First-principles data

Hf2FeCo (space group Fm-3m)
functional: r2SCAN
DOS at the Fermi level: 0.43 per eV per atom